Formula	Symmetry	Case	Functional	Remark	Effective mass of electrons [m0]
N	C2/c	under 6 GPa	r2SCAN+D3(BJ)	-	1.27
InScYN3	Imm2	under uniaxial strain of -0.75% in the [001] direction	MS2	-	0.41
vacancy-ordered double perovskite PtRb2Cl6	-	biaxial ε∥ = -0.5%, (001) plane	MS-PBEl	doubtful	0.78
AlAgO2	P63/mmc	applied [11-20]–[1-100] shear of +3.6%	DFT-r2SCAN	-	0.52
ordered Ge0.2Si0.8C	P3m1	-	GFN1-xTB (tight binding)	-	0.58
hexagonal MoTe2	-	-	SCAN	-	0.50
KTlCa2Br6	R3	on the lattice of KTlPb2Br6	DFT-PBEsol	-	0.77
KAsSn2O6	Amm2	under 6 GPa	DFT-r2SCAN	-	0.41
ZnPb2MgTe4	Pmm2	-	SCAN	-	0.30
C16H4F10N4	P-1	at 2 GPa	HSE06+D3(BJ)	-	2.32
B6As5Sb	Pm	biaxial ε∥ = -2%, (100) plane	GLLB-SC	-	0.30
OsO2F4	P61	-	TASK	-	4.68
Ti3SnPb2O9	P4/mmm	under 2 GPa	DFT-PBEsol	doubtful	0.61
Ga6PAs5	C2	-	DFT-HSE06	-	0.07
CN	Pnnm	under 4 GPa	TASK	doubtful: the k-points may have missed a band edge, or a crossing of bands	0.84
Sc4Al3N7	R3m	-	DFT-PBEsol	doubtful: the gap is so narrow that the bands may be inverted	0.34